Q: What does DFT-r2SCAN give for potassium hexafluoromolybdate(III) (K3MoF6) (Ia-3)?
A: The volume is 18.8 Å³ per atom.

Task: estimate the DFT-r2SCAN result for Bi4Rh6O19 (P1).
Answer: volume 12.6 Å³ per atom

Task: estimate the DFT-r2SCAN result for CaMg2PN (Imma).
Answer: volume 16.7 Å³ per atom

Q: What does DFT-r2SCAN give for La22YThOTe46 (P1)?
A: The volume is 32.8 Å³ per atom.

Task: estimate the DFT-PBEsol result for Cs2Zr9C6Bi2Te2 (R-3).
Answer: volume 21.6 Å³ per atom

Task: estimate the r2SCAN+rVV10 result for CsPt2Te3 (R-3m).
Answer: volume 32.5 Å³ per atom

Task: estimate the DFT-r2SCAN result for Ni3Ga2Te2 (R-3m).
Answer: volume 17.6 Å³ per atom

Task: estimate the DFT-r2SCAN result for SrAgCuSiTe4 (I-4).
Answer: volume 30.1 Å³ per atom